Calculated properties

Calculations on trigonal CaMg5P4 (P-3m1) with BEEF-vdW yield a lowest optical phonon at the zone centre (negative if imaginary) of 77.15 cm⁻¹.